## Ba2TeO5 in C2/c
DFT (r2SCAN) results
conduction-band density-of-states effective mass: 0.59 m_0
CB effective density of states at 300 K: 1.1e+19 cm^-3
energy difference between the first and second conduction bands: 1.61 eV
hole eff. mass: 5.2 m_0
valence-band density-of-states effective mass: 7.0 m_0
effective density of states in the valence band at 300 K: 4.6e+20 cm^-3

## C$_{12}$H$_{14}$O$_{5}$S in #2
r2SCAN+rVV10 results
conduction-band density-of-states effective mass: 7.2 m_0
CB effective density of states at 300 K: 4.8e+20 cm^-3
energy difference between the first and second conduction bands: 0.12 eV
hole eff. mass: 7.4 m_0
valence-band density-of-states effective mass: 7.1 m_0
effective density of states in the valence band at 300 K: 4.8e+20 cm^-3

## RbCaZnF6 in Imma
DFT (r2SCAN) results
conduction-band density-of-states effective mass: 11 m_0
CB effective density of states at 300 K: 9.4e+20 cm^-3
hole eff. mass: 2.9 m_0
valence-band density-of-states effective mass: 3.5 m_0
effective density of states in the valence band at 300 K: 1.6e+20 cm^-3
VB1–VB2 splitting in the spin channel of the VBM: 0.32 eV

## C4H9NO3 in P212121
r2SCAN+rVV10 results
conduction-band density-of-states effective mass: 17 m_0
CB effective density of states at 300 K: 1.8e+21 cm^-3
energy difference between the first and second conduction bands: 0.00 eV
hole eff. mass: 2.9 m_0
valence-band density-of-states effective mass: 5.0 m_0
effective density of states in the valence band at 300 K: 2.8e+20 cm^-3

## PmGaTeO$_{6}$ in #163
DFT (r2SCAN) results
conduction-band density-of-states effective mass: 0.48 m_0
CB effective density of states at 300 K: 8.4e+18 cm^-3
energy difference between the first and second conduction bands: 0.80 eV
hole eff. mass: 6.0 m_0
valence-band density-of-states effective mass: 15 m_0
effective density of states in the valence band at 300 K: 1.5e+21 cm^-3

## BaAg$_{2}$SnSe$_{3}$S in #1
r2SCAN+rVV10 results
conduction-band density-of-states effective mass: 0.29 m_0
CB effective density of states at 300 K: 3.9e+18 cm^-3
energy difference between the first and second conduction bands: 1.46 eV
hole eff. mass: 0.40 m_0
valence-band density-of-states effective mass: 0.42 m_0
effective density of states in the valence band at 300 K: 6.8e+18 cm^-3

## Cs$_{3}$Sn$_{2}$Br$_{3}$Cl$_{4}$ in #71
r2SCAN+rVV10 results
conduction-band density-of-states effective mass: 0.82 m_0
CB effective density of states at 300 K: 1.9e+19 cm^-3
energy difference between the first and second conduction bands: 0.19 eV
hole eff. mass: 0.17 m_0
valence-band density-of-states effective mass: 0.47 m_0
effective density of states in the valence band at 300 K: 8.2e+18 cm^-3

## LiTlNbF$_{6}$ in #163
DFT (r2SCAN) results
conduction-band density-of-states effective mass: 17 m_0
CB effective density of states at 300 K: 1.8e+21 cm^-3
energy separation to the next conduction band of the same spin: 0.00 eV
exchange splitting between the conduction band minima of the two spin channels: 0.45 eV
valence-band density-of-states effective mass: 26 m_0
effective density of states in the valence band at 300 K: 3.4e+21 cm^-3

## Li$_{3}$CuFe$_{2}$O$_{6}$ in #12
r2SCAN+U results
conduction-band density-of-states effective mass: 8.7 m_0
CB effective density of states at 300 K: 6.4e+20 cm^-3
energy separation to the next conduction band of the same spin: 0.24 eV
hole eff. mass: 2.5 m_0
valence-band density-of-states effective mass: 4.4 m_0
effective density of states in the valence band at 300 K: 2.3e+20 cm^-3

## Fr3Hg2Cl2F5 in I4/mmm
r2SCAN+rVV10 results
conduction-band density-of-states effective mass: 0.45 m_0
CB effective density of states at 300 K: 7.5e+18 cm^-3
energy difference between the first and second conduction bands: 1.50 eV
hole eff. mass: 2.7 m_0
valence-band density-of-states effective mass: 3.7 m_0
effective density of states in the valence band at 300 K: 1.8e+20 cm^-3

## RbKMgCl4 in I4mm
r2SCAN+rVV10 results
conduction-band density-of-states effective mass: 0.42 m_0
CB effective density of states at 300 K: 6.8e+18 cm^-3
energy difference between the first and second conduction bands: 0.93 eV
hole eff. mass: 3.8 m_0
valence-band density-of-states effective mass: 5.7 m_0
effective density of states in the valence band at 300 K: 3.4e+20 cm^-3

## LaTa(PO4)2(SO4) in Cc
DFT (r2SCAN) results
conduction-band density-of-states effective mass: 6.2 m_0
CB effective density of states at 300 K: 3.9e+20 cm^-3
energy difference between the first and second conduction bands: 0.10 eV
hole eff. mass: 5.0 m_0
valence-band density-of-states effective mass: 6.2 m_0
effective density of states in the valence band at 300 K: 3.9e+20 cm^-3

## EuBi(PO$_{4}$)$_{2}$ in #119
DFT (r2SCAN) results
conduction-band density-of-states effective mass: 21 m_0
CB effective density of states at 300 K: 2.4e+21 cm^-3
energy separation to the next conduction band of the same spin: 4.84 eV
exchange splitting between the conduction band minima of the two spin channels: 3.84 eV
hole eff. mass: 1.4 m_0
valence-band density-of-states effective mass: 1.0 m_0

## C$_{24}$H$_{12}$Br$_{2}$F$_{8}$N$_{6}$O$_{2}$ in #2
r2SCAN+rVV10 results
conduction-band density-of-states effective mass: 14 m_0
CB effective density of states at 300 K: 1.3e+21 cm^-3
energy difference between the first and second conduction bands: 1.05 eV
hole eff. mass: 13 m_0
valence-band density-of-states effective mass: 12 m_0
effective density of states in the valence band at 300 K: 1.1e+21 cm^-3

## TlAgPaTe$_{3}$ in #63
r2SCAN+rVV10 results
conduction-band density-of-states effective mass: 5.6 m_0
CB effective density of states at 300 K: 3.3e+20 cm^-3
energy separation to the next conduction band of the same spin: 0.00 eV
valence-band density-of-states effective mass: 26 m_0
effective density of states in the valence band at 300 K: 3.4e+21 cm^-3
VB1–VB2 splitting in the spin channel of the VBM: 0.00 eV

## ordered Rb$_{0.375}$K$_{0.5}$Na$_{0.125}$Cl in #166
r2SCAN+rVV10 results
conduction-band density-of-states effective mass: 0.44 m_0
CB effective density of states at 300 K: 7.4e+18 cm^-3
energy difference between the first and second conduction bands: 1.09 eV
hole eff. mass: 3.7 m_0
valence-band density-of-states effective mass: 7.2 m_0
effective density of states in the valence band at 300 K: 4.8e+20 cm^-3